Simulation summary

| Formula | Case | Theory | Remark | Energy released on binding a free H atom, with the defect in charge state +1 both before and after [eV] |
|---|---|---|---|---|
| B_C–H complex near the interface between SiO2 and the polar faces of 4H-SiC | 1.3 Å from the SiO2/4H-SiC(0001) Si-face interface (interface 1), on the 4H-SiC side | DFT (r2SCAN) | one site in one model; includes a wider rearrangement of the stack; its depth differs with its charge; not checked against measurements | 4.34 |